{"formula": "YRu2SiC", "sg": "Cmcm", "xc": "r2SCAN meta-GGA", "EFG tensor eigenvalue V_zz for Y [×10²¹ V/m²]": -1.12, "(V_xx − V_yy)/V_zz at the Y site": 0.42, "EFG tensor eigenvalue V_zz for Ru [×10²¹ V/m²]": -8.42, "(V_xx − V_yy)/V_zz at the Ru site": 0.52, "magnitude of the Ru quadrupole coupling constant [MHz]": 93.7, "highest Ru NQR frequency [MHz]": 26.8}
{"formula": "HfTeSe", "sg": "P3m1", "xc": "r2SCAN+rVV10", "EFG tensor eigenvalue V_zz for Hf [×10²¹ V/m²]": -5.97, "(V_xx − V_yy)/V_zz at the Hf site": 0.00, "magnitude of the Hf quadrupole coupling constant [MHz]": 487, "highest Hf NQR frequency [MHz]": 104, "EFG tensor eigenvalue V_zz for Te [×10²¹ V/m²]": -5.50, "(V_xx − V_yy)/V_zz at the Te site": 0.00}